crystal, symmetry, system, theory, remark, result
chromium cobalt boride Cr2CoB2, P4/mbm, "neutral vacancy on the cobalt sublattice, 40 atoms per supercell, pure elements as reference", DFT (PBEsol), -, defect formation enthalpy ΔHf 2.30 eV
Mn2Co4PdPtNi8, I-42m, -, DFT (r2SCAN), -, net magnetic moment μ 1.30 μB/atom
In-Sn compound In4Sn5, C2/m, -, DFT (PBEsol), -, density of states N(E) averaged over approximately EF ± 0.2 eV 0.478 states/eV per atom
β-Mn-type Mo3Al2C, -, "niobium at the molybdenum position, 1-in-12 replacement", r²SCAN+SOC, doubtful: it includes the strain energy of another functional's geometry, substitution energy E_sub -0.81 eV